crystal, space group, case, method, remark, result
orthorhombic Ag1 Au2 Cu1 Sn2, Cmcm, +2.4% biaxial strain in the (001) plane, GGA-PBEsol, -, D(E) averaged from about 0.4 eV below to about 0.4 eV above EF 0.341 states/eV per atom; average in-plane stress (σxx + σyy)/2 (tensile > 0) 3.324 GPa
cubic N1 Nb4, Pm-3m, -, revTPSS, doubtful: it includes the strain energy of another functional's geometry, E_f -0.43 eV atom⁻¹
tetragonal Ta1 W2, I4/mmm, -, WC, -, D(E) averaged from about 0.2 eV below to about 0.2 eV above EF 0.379 states/eV per atom; avg. Fermi velocity vF 8.131 10⁵ m/s
rhombohedral Al1 Ga1 In2 S6, R3, -, GGA-PBE, -, me* 0.11 mₑ
wurtzite GaP, -, -, MACE-MPA-0 (machine-learned potential), -, ΔE relative to the ZB phase 8.04 meV/atom
trigonal N2 V1 W1, P-3m1, -, LDA, -, cell volume per atom 9.1 Å³ per atom
hexagonal Al3 C3 Ti1, P63/mmc, -2% biaxial strain in the (0001) plane, GGA-PBE, -, out-of-plane strain normal to (0001) 1.138 %
monoclinic C1 Ge1, Cm, -1.2% uniaxial strain along [010], GGA-PBE, -, D(E) averaged from about 0.2 eV below to about 0.2 eV above EF 0.150 states/eV per atom; total energy per atom referenced to zero strain 1.794 meV/atom; stress along the uniaxial loading direction (positive for tension) -3.713 GPa
rock salt HfC, -, +2% uniaxial strain along [001], GGA-PBEsol, without LO-TO splitting, highest Γ-point phonon frequency 476 cm-1
monoclinic Ag1 Au6 Rb1 S4, Cm, -2% uniaxial strain along [010], GGA-PBE, doubtful, directionally averaged hole effective mass (harmonic mean) 0.646 mₑ
trigonal C2 N1 Nb1 W2, P3m1, "+3% biaxial strain in the (0001) plane, other dimensions held", PET-OMat-S (machine-learned potential), -, total energy per atom referenced to zero strain 47.76 meV/atom; average in-plane stress (σxx + σyy)/2 (tensile > 0) 21.98 GPa
In2GaAl3N6, Cm, -2.4% uniaxial strain along [100], GGA-PBEsol, -, a-axis lattice constant 11.72 angstrom; b-axis lattice constant 3.265 angstrom; cell parameter along the c axis 7.783 angstrom; theoretical density 5.348 g/cc; average distance from each atom to its closest neighbor 1.934 angstrom; minimum first-shell coordination distance d_min of N 1.887 angstrom